Sb-doped monoclinic Hf$_{0.5}$Zr$_{0.5}$O$_2$ (P21/c) with Sb on 12.5% of cation sites and charge-compensating vacancies on 3.12% of O sites (fully relaxed, single Hf$_{14}$Zr$_{14}$Sb$_4$O$_{62}$ SQS) was studied in HSE06 hybrid DFT, where its mean static permittivity (at fixed strain) equals 22.1, its lowest principal static permittivity (at fixed strain) equals 18.0, its middle principal static permittivity (at fixed strain) equals 22.2 and its highest principal static permittivity (at fixed strain) equals 26.0.
monoclinic (P21/c) HfO2 with Al on 6.25% of the cation sites and Ta on 6.25% of the cation sites (stress-free, one quasi-random Hf28Al2Ta2O64 cell) was studied in r2SCAN meta-GGA, where its mean static permittivity (at fixed strain) equals 18.3, its lowest principal static permittivity (at fixed strain) equals 15.2, its middle principal static permittivity (at fixed strain) equals 19.0 and its highest principal static permittivity (at fixed strain) equals 20.7.